Calculated properties

Within DD-r2SCANH with spin-orbit coupling, Si2Te3I2 (P-4) is found to have a calculated band gap Eg of 2.4 eV.

Within r2SCAN, ordered SiSe0.5S1.5 (C2/c) is found to have a mass per unit volume of 2.55 g cm⁻³ and a crystal binding energy relative to isolated atoms of 4.11 eV/atom.